Compound & Symmetry & System & Functional & Remark & ΔE$_{sub}$ [eV] \\
\hline
CdAl$_{2}$SnO$_{6}$ & P-3m1 & Bi at the Cd position (Bi$_{\mathrm{Cd}}$), 1/4 substitution & LAK & doubtful: it includes the strain energy of another functional's geometry & 0.55 \\
Hf$_{2}$Fe$_{3}$Pt & P6$_{3}$/mmc & Ru at the Fe position (Ru$_{\mathrm{Fe}}$), 1/18 substitution & DFT (PBEsol) & doubtful & -0.03 \\
wolframite-type ScNbO4 & P2/c & Al substituting for Sc, 1 in 4 & TM & doubtful: it includes the strain energy of another functional's geometry & 1.94 \\
Y$_{3}$Sc$_{2}$In$_{2}$N$_{7}$ & R3m & Ti at the Y position (Ti$_{\mathrm{Y}}$) (site 1 of 3), 1/9 substitution & r²SCAN-L & doubtful: it includes the strain energy of another functional's geometry & 0.84 \\
θ-aluminum(III) oxide & C2/m & Ge at the O position (Ge$_{\mathrm{O}}$) (site 2 of 3), 1/36 substitution & DFT (LDA) & doubtful: it includes the strain energy of another functional's geometry & 12.57 \\
germanium disulphide & I-42d & vanadium at the Ge position, 1/16 substitution & r²SCAN+rVV10 & - & -1.09 \\
stannite copper zinc tin sulphide & - & Fe at the Zn position (Fe$_{\mathrm{Zn}}$), 1/4 substitution & hybrid DFT (HSE06) & - & 0.15 \\
InGaPSb & P3m1 & As at the Sb position (As$_{\mathrm{Sb}}$), 1/9 substitution & r²SCAN+D4 & - & -0.41 \\
HgGa$_{2}$Se$_{3}$Te & P1 & Ag at the Hg position (Ag$_{\mathrm{Hg}}$), 1/5 substitution & DFT (PBEsol) & doubtful & 0.84 \\
Pb$_{5}$Sn$_{2}$Se$_{2}$Te$_{5}$ & Cm & Al at the Sn position (Al$_{\mathrm{Sn}}$) (next to 3 Se and 3 Te), 1/6 substitution & DFT (r2SCAN) & - & 0.41 \\
AgCuHgGeTe4 & I-4 & Na substituting for Hg, 1 in 5 & DFT (r2SCAN) & - & -1.11 \\
In$_{2}$PAs & P3m1 & Si at the P position (Si$_{\mathrm{P}}$) (site 3 of 4), 1/12 substitution & DFT (PBEsol) & - & 1.53 \\
CsRbNa$_{2}$S$_{2}$ & P4mm & Cd at the Na position (Cd$_{\mathrm{Na}}$), 1/8 substitution & DFT (r2SCAN) & - & 2.23 \\
Ga$_{3}$BP$_{4}$ & P-4m2 & Hg at the Ga position (Hg$_{\mathrm{Ga}}$) (site 2 of 2), 1/12 substitution & DFT (r2SCAN) & - & 2.08 \\
Ga$_{4}$Al$_{2}$N$_{3}$P$_{3}$ & R3 & As at the N position (As$_{\mathrm{N}}$), 1/6 substitution & DFT (r2SCAN) & - & -0.02 \\
delta-hafnium(III) nitride & - & Ni at the Hf position (Ni$_{\mathrm{Hf}}$), 1/16 substitution & DFT (r2SCAN) & - & 2.98 \\